{"formula": "amorphous InGaZnO4", "case": "Ga atom (bonded to 5 O; 3.12 Å from the defect) at an O vacancy holding two H (charge +2; as one H on metal and a hydroxyl; the missing O was bonded to 2 Ga and 1 Zn; nearest metals Ga at 2.0 Å, Zn at 2.1 Å, Ga at 2.5 Å, Ga at 3.1 Å and In at 3.4 Å)", "xc": "LAK on r2SCAN geometries", "remark": "such values missed their lab check; a learned potential made the glass", "quadrupole coupling C_Q of ⁷¹Ga [MHz]": -12.9}